Crystal	Case	Method	Remark	Result
surface reaction NH$_{2}$NH_ads → NHNH_ads + H_ads on Ru(0001) with 9.8 × 10¹⁴ cm⁻² of preadsorbed F	A = 1.02 nm²	r²SCAN+rVV10//rev-vdW-DF2	the same calculation in rev-vdW-DF2 missed its lab check on clean surfaces' barriers	energy barrier for the surface reaction from the adsorbed initial state 2.23 eV; reverse activation barrier from the separately adsorbed products 1.27 eV; TS energy shift, covered minus clean surface, gas-referenced 0.29 eV
CH$_{2}$N* dissociation to CH$_{2}$* + N* at the (111) surface of molybdenum	-	RPBE//rev-vdW-DF2	-	energy barrier for the surface reaction from the adsorbed initial state 0.85 eV